{"formula": "Mn1 O5 Rh1 Zr1", "sg": "#9", "xc": "r2SCAN+U", "net magnetic moment [μB per atom]": 0.00}
{"formula": "Bi2 O7 Ru1", "sg": "#63", "xc": "r2SCAN+rVV10", "net magnetic moment [μB per atom]": 0.00}
{"formula": "Zr4PtB6", "sg": "P-6m2", "xc": "r2SCAN meta-GGA", "net magnetic moment [μB per atom]": 0.00}
{"formula": "Ga1 Ge1 Sb1", "sg": "#44", "xc": "r2SCAN+rVV10", "net magnetic moment [μB per atom]": 0.00}
{"formula": "Li23 Pd1 Te12", "sg": "#115", "xc": "r2SCAN meta-GGA", "net magnetic moment [μB per atom]": 0.00}
{"formula": "La1 O6 Sn1 Ta1", "sg": "#149", "xc": "r2SCAN+rVV10", "net magnetic moment [μB per atom]": 0.00}
{"formula": "N4 Sc2 Sn3", "sg": "#156", "xc": "r2SCAN+rVV10", "net magnetic moment [μB per atom]": 0.00}
{"formula": "GeSbSe4", "sg": "R-3m", "xc": "r2SCAN+rVV10", "net magnetic moment [μB per atom]": 0.00}
{"formula": "O3 Ti2", "sg": "#63", "xc": "r2SCAN+U", "net magnetic moment [μB per atom]": 0.00}
{"formula": "Ge1 Ni1 O6 W1", "sg": "#102", "xc": "r2SCAN+U", "net magnetic moment [μB per atom]": 0.00}
{"formula": "CuMgGe3N5", "sg": "P21", "xc": "r2SCAN meta-GGA", "net magnetic moment [μB per atom]": 0.00}
{"formula": "BaZnSbTe4", "sg": "C2/m", "xc": "r2SCAN meta-GGA", "net magnetic moment [μB per atom]": 0.00}
{"formula": "Bi2PdHfO6", "sg": "R-3m", "xc": "r2SCAN+rVV10", "remark": "the magnetic order is undecided", "net magnetic moment [μB per atom]": 0.00}
{"formula": "B2TeS2", "sg": "P-1", "xc": "r2SCAN+rVV10", "net magnetic moment [μB per atom]": 0.00}
{"formula": "Cu1 Fe8 O16 Zn3", "sg": "#5", "xc": "r2SCAN+U", "remark": "the magnetic order is undecided", "net magnetic moment [μB per atom]": 1.11}
{"formula": "Al2 Bi1 O5", "sg": "#4", "xc": "r2SCAN+rVV10", "net magnetic moment [μB per atom]": 0.00}